When the gas-phase reaction IrBr3 → IrBr2 + Br is calculated with CCSD(T)//PBE0-D3(BJ) (remark: not checked against measurements; a ground state's spin is unsure; spin-orbit coupling is treated only roughly; the program warned about an electronic state), the enthalpy of bond dissociation at 298 K is 196.1 kJ/mol.
We ran CCSD(T)//PBE0-D3(BJ) on the gas-phase reaction SnCl3(OAc) → SnCl3 + OAc (remark: not checked against measurements; the program warned about an electronic state) and found that its enthalpy of bond dissociation at 298 K is 362.5 kJ/mol.